DFT results

At the r²SCAN on HSE06 geometries level, interstitial Hf in diamond cubic Si (space group Fd-3m) (charge 0, spin 1, about C3v symmetry, nucleus: Si with 4 Si at 2.33 to 2.35 Å, 4.54 Å from the atom with the most spin, mean of 6 alike) (remark: the ground state is unsure; sensitive to the k-mesh; the isotropic part lacks core polarization) shows an isotropic ²⁹Si hyperfine coupling a of -10.4 MHz and an axial ²⁹Si hyperfine coupling b (A∥ = a + 2b) of -0.09 MHz.